Computed values

We ran r²SCAN on GaMo₄Se₄S₄ in F4̄3m, no. 216 and found that its VBM offset between the two spin channels is 0.10 eV and its CBM offset between the two spin channels is 0.83 eV. When Eu₂(HPO₃)₃ in P1̄, no. 2 is calculated with r²SCAN, the VBM offset between the two spin channels is 0.21 eV and the CBM offset between the two spin channels is 3.86 eV. We ran r²SCAN on Ba₂CeAg₅S₆ in C2/m, no. 12 and found that its VBM offset between the two spin channels is 0.94 eV and its CBM offset between the two spin channels is 0.11 eV. We ran r²SCAN on Zn₂(O₂)(SeO₄)₂ in P2₁/c, no. 14 and found that its VBM offset between the two spin channels is 0.41 eV and its CBM offset between the two spin channels is 0.32 eV.